PET-MAD-S 1.6 (machine-learned potential) gives LaPt2GeSi (space group Pmm2) an E_form of -1.10 eV per atom.
r²SCAN gives O12TeW3 (space group Pmm2) a mean atomic volume of 13.7 A^3/atom.
B3LYP predicts that CdHg2SeTe2 (space group P3m1) has a calculated E_gap of 0.51 eV.
r²SCAN predicts that alpha-quartz SiO2 (space group P3221) has a ρ of 2.627 g/cm^3, a mean NN distance of 1.612 angstrom, an a of 4.925 angstrom, a lattice parameter c of 5.423 angstrom and a shortest distance between silicon and a neighbouring atom of 1.612 angstrom. When it is measured, the density is 2.65 g/cm³ (β-quartz (low-temperature form, trigonal), 293 K) and a = 4.913, c = 5.405 Å (low quartz (α quartz)).
PBEsol predicts that HfTiO4 (space group Pmc21) has a lowest zone-centre optic mode frequency (negative when imaginary) of 28.58 cm-1, a mean high-frequency relative permittivity of 3.693 and a directionally averaged long-wavelength refractive index of 1.922. Experiment gives HfTiO4 (orthorhombic, Pbcn) a refractive index of 2.2 (film, at 550 nm, annealed, XPS Hf:Ti 0.38:0.62).
PBEsol predicts that CdGeMgO6Sn (space group R3) (+1% uniaxial deformation along [1-100]) has a hole effective mass m_h* harmonically averaged over directions of 1.980 m0, an E(ε) − E(0) of 0.834 meV atom⁻¹ and a σ (uniaxial, tension positive) of 2.361 GPa.
PBEsol gives AlCuS4Zn2 (space group I-42m) an effective mass of electrons of 0.18 m0.
r²SCAN gives silver (Ag) (space group R-3m) (+3% uniaxial deformation along [1-100]) (remark: doubtful) an E(ε) − E(0) of 4.111 meV atom⁻¹.
PET-OMAD-S+D3(BJ) (machine-learned potential) predicts that BiNaSSe (space group I41md) ((110)-plane biaxial strain: -0.5%) has a mean atomic volume of 23.0 A^3/atom.
LDA gives Se3Te (space group P4/mmm) (-0.8% uniaxial deformation along [001]) a calculated E_gap of 0.00 eV.
PET-OMat-S (machine-learned potential) gives Ge3Hf3N8 (space group R3) an isotropic shear modulus μ (Hill approximation) of 26.51 GPa, a Hill Young's modulus E_H of 75.05 GPa, a single-crystal elastic constant C11 of 177.2 GPa, a single-crystal elastic constant C12 of 105.2 GPa, a single-crystal elastic constant C13 of 143.6 GPa and a single-crystal elastic constant C33 of 255.4 GPa.
r²SCAN gives potassium hexafluorotitanate (K2TiF6) (space group P-3m1) (strained +4.5% in shear between [11-20] and [1-100]) a lowest zone-centre optic mode frequency (negative when imaginary) of 56.32 cm-1, a mean high-frequency relative permittivity of 2.243 and a directionally averaged long-wavelength refractive index of 1.498. In the lab, unstrained K2TiF6 (P-3m1) shows a refractive index of 1.475 (at 589 nm).